Task: estimate the DFT-r2SCAN result for Mg2In8Sn (space group No. 123).
Answer: field gradient Vzz (Mg) 0.01 ×10²¹ V/m², field gradient Vzz (Sn) 3.50 ×10²¹ V/m² and field gradient's asymmetry (Sn) 0.00

Q: What does DFT-r2SCAN give for Ho3Ni6Al2 (space group No. 229)?
A: The field gradient Vzz (Ni) is -3.03 ×10²¹ V/m², the field gradient's asymmetry (Ni) is 0.13, the quadrupole coupling size (Ni) is 11.9 MHz, the highest NQR line (Ni) is 5.95 MHz, the field gradient Vzz (Al) is 2.13 ×10²¹ V/m² and the field gradient's asymmetry (Al) is 0.00.

Q: What does DFT-r2SCAN give for Mn2Ni4Zn2C (space group I4/mmm)?
A: The field gradient Vzz (Mn) is -6.73 ×10²¹ V/m², the field gradient's asymmetry (Mn) is 0.00, the quadrupole coupling size (Mn) is 53.7 MHz, the highest NQR line (Mn) is 16.1 MHz, the field gradient Vzz (Ni) is 2.63 ×10²¹ V/m² and the field gradient's asymmetry (Ni) is 0.67.

Q: What does r2SCAN+rVV10 give for SrGa2I6 (space group R3)?
A: The field gradient Vzz (Sr) is -2.37 ×10²¹ V/m², the field gradient's asymmetry (Sr) is 0.00, the quadrupole coupling size (Sr) is 17.5 MHz and the highest NQR line (Sr) is 2.92 MHz.

Task: estimate the DFT-r2SCAN result for YIrSn (space group P-62m).
Answer: field gradient Vzz (Y) -2.72 ×10²¹ V/m², field gradient's asymmetry (Y) 0.98, field gradient Vzz (Sn) -3.59 ×10²¹ V/m² and field gradient's asymmetry (Sn) 0.72

Q: What does DFT-r2SCAN give for SrCu2S2 (space group No. 62)?
A: The field gradient Vzz (Sr) is -3.82 ×10²¹ V/m², the field gradient's asymmetry (Sr) is 0.03, the quadrupole coupling size (Sr) is 28.2 MHz and the highest NQR line (Sr) is 4.70 MHz.

Q: What does r2SCAN+U give for Gd2V2O7 (space group No. 5)?
A: The field gradient Vzz (V) is 5.11 ×10²¹ V/m², the field gradient's asymmetry (V) is 0.82, the quadrupole coupling size (V) is 6.43 MHz and the highest NQR line (V) is 1.28 MHz.

Task: estimate the DFT-r2SCAN result for Zr3Sn (space group No. 63).
Answer: field gradient Vzz (Sn) -2.26 ×10²¹ V/m² and field gradient's asymmetry (Sn) 0.58

Task: estimate the DFT-r2SCAN result for TaBe2 (space group Fd-3m).
Answer: field gradient Vzz (Ta) 0.00 ×10²¹ V/m², field gradient Vzz (Be) 0.39 ×10²¹ V/m², field gradient's asymmetry (Be) 0.00, quadrupole coupling size (Be) 0.503 MHz and highest NQR line (Be) 0.251 MHz

Q: What does DFT-r2SCAN give for RbLiF2 (space group No. 15)?
A: The field gradient Vzz (Rb) is 3.81 ×10²¹ V/m², the field gradient's asymmetry (Rb) is 0.90, the quadrupole coupling size (Rb) is 12.3 MHz, the highest NQR line (Rb) is 6.92 MHz, the field gradient Vzz (Li) is 0.09 ×10²¹ V/m² and the field gradient's asymmetry (Li) is 0.60.

Q: What does DFT-r2SCAN give for Ta5Fe6Al (space group Immm)?
A: The field gradient Vzz (Al) is 0.24 ×10²¹ V/m², the field gradient's asymmetry (Al) is 0.73, the quadrupole coupling size (Al) is 0.837 MHz and the highest NQR line (Al) is 0.232 MHz.

Q: What does r2SCAN+rVV10 give for Ba2CaGa2P4 (space group No. 12)?
A: The field gradient Vzz (Ba) is -2.99 ×10²¹ V/m², the field gradient's asymmetry (Ba) is 0.72, the quadrupole coupling size (Ba) is 17.1 MHz, the highest NQR line (Ba) is 9.23 MHz, the field gradient Vzz (Ca) is 4.27 ×10²¹ V/m² and the field gradient's asymmetry (Ca) is 0.00.

Q: What does DFT-r2SCAN give for Na2LaYS4 (space group No. 10)?
A: The field gradient Vzz (La) is 5.37 ×10²¹ V/m², the field gradient's asymmetry (La) is 0.47, the quadrupole coupling size (La) is 26.7 MHz, the highest NQR line (La) is 5.60 MHz, the field gradient Vzz (Y) is 2.00 ×10²¹ V/m² and the field gradient's asymmetry (Y) is 0.13.

Task: estimate the DFT-r2SCAN result for NbIr6Al5 (space group No. 71).
Answer: field gradient Vzz (Nb) 1.68 ×10²¹ V/m², field gradient's asymmetry (Nb) 0.68, quadrupole coupling size (Nb) 13.0 MHz and highest NQR line (Nb) 2.08 MHz

Task: estimate the DFT-r2SCAN result for Hf3CoCu2Al3 (space group No. 189).
Answer: field gradient Vzz (Al) -0.97 ×10²¹ V/m², field gradient's asymmetry (Al) 0.06, quadrupole coupling size (Al) 3.43 MHz and highest NQR line (Al) 1.03 MHz

Task: estimate the r2SCAN+rVV10 result for SrSnOSe (space group No. 62).
Answer: field gradient Vzz (Sr) 5.87 ×10²¹ V/m², field gradient's asymmetry (Sr) 0.43, quadrupole coupling size (Sr) 43.3 MHz, highest NQR line (Sr) 7.11 MHz, field gradient Vzz (Sn) -27.4 ×10²¹ V/m² and field gradient's asymmetry (Sn) 0.09

Task: estimate the r2SCAN+U result for KMnPuCl6 (space group No. 163).
Answer: field gradient Vzz (K) -0.33 ×10²¹ V/m², field gradient's asymmetry (K) 0.26, quadrupole coupling size (K) 0.488 MHz, highest NQR line (K) 0.247 MHz, field gradient Vzz (Mn) -0.152 ×10²¹ V/m² and field gradient's asymmetry (Mn) 0.62

Q: What does r2SCAN+U give for Ca3Ge3Mo2O12 (space group Ia-3d)?
A: The field gradient Vzz (Ca) is -2.32 ×10²¹ V/m², the field gradient's asymmetry (Ca) is 0.25, the quadrupole coupling size (Ca) is 2.28 MHz, the highest NQR line (Ca) is 0.486 MHz, the field gradient Vzz (Ge) is -4.18 ×10²¹ V/m² and the field gradient's asymmetry (Ge) is 0.00.

Task: estimate the r2SCAN+rVV10 result for BaLaAgS3 (space group No. 62).
Answer: field gradient Vzz (Ag) -2.72 ×10²¹ V/m², field gradient's asymmetry (Ag) 0.82, field gradient Vzz (Ba) -2.14 ×10²¹ V/m², field gradient's asymmetry (Ba) 0.92, quadrupole coupling size (Ba) 12.2 MHz and highest NQR line (Ba) 6.91 MHz

Q: What does DFT-r2SCAN give for Er2O2(CN2) (space group No. 164)?
A: The field gradient Vzz (C) is -4.24 ×10²¹ V/m², the field gradient's asymmetry (C) is 0.00, the field gradient Vzz (O) is -0.73 ×10²¹ V/m², the field gradient's asymmetry (O) is 0.00, the quadrupole coupling size (O) is 0.450 MHz and the highest NQR line (O) is 0.135 MHz.

Q: What does DFT-r2SCAN give for Ti4SiC2Sb (space group No. 187)?
A: The field gradient Vzz (Si) is -8.41 ×10²¹ V/m², the field gradient's asymmetry (Si) is 0.00, the field gradient Vzz (C) is 0.15 ×10²¹ V/m², the field gradient's asymmetry (C) is 0.00, the field gradient Vzz (Sb) is -26.5 ×10²¹ V/m² and the field gradient's asymmetry (Sb) is 0.00.

Task: estimate the r2SCAN+rVV10 result for K2TlLaI6 (space group No. 146).
Answer: field gradient Vzz (Tl) 3.13 ×10²¹ V/m², field gradient's asymmetry (Tl) 0.00, field gradient Vzz (La) -0.168 ×10²¹ V/m², field gradient's asymmetry (La) 0.00, quadrupole coupling size (La) 0.837 MHz and highest NQR line (La) 0.179 MHz

Q: What does r2SCAN+rVV10 give for BaYCuTe2S (space group No. 63)?
A: The field gradient Vzz (Cu) is -0.75 ×10²¹ V/m², the field gradient's asymmetry (Cu) is 0.38, the quadrupole coupling size (Cu) is 3.97 MHz, the highest NQR line (Cu) is 2.03 MHz, the field gradient Vzz (Te) is 11.5 ×10²¹ V/m² and the field gradient's asymmetry (Te) is 0.33.

Task: estimate the DFT-r2SCAN result for WRh4Ir2 (space group No. 12).
Answer: field gradient Vzz (W) 4.56 ×10²¹ V/m² and field gradient's asymmetry (W) 0.47